First-principles data

Crystal & Space group & Functional & Remark & ΔH$_{mix}$ relative to PtS$_{2}$ (P$\bar{3}$m1) and NbS$_{2}$ (P$\bar{3}$m1) [meV/atom] \\
\hline
NbPt$_{3}$S$_{8}$ & P$\bar{3}$m1, #164 & rVV10 & doubtful: the cell and its end members may not have kept one structure & 96.37 \\